First-principles data

an O vacancy with 2 La in place of 2 Hf beside it near the interface of amorphous HfO2 on amorphous SiO2, 2.7 Å into the amorphous HfO2 from interface 1
functional: TASK
remark: one site in one model; the glass itself may hold the carrier; includes a wider rearrangement of the stack; the same calculation in HSE06 missed its lab check
E_t − E_v (0/-1), a-HfO2: 4.40 eV
E_t − E_v (-1/-2), a-HfO2: 5.27 eV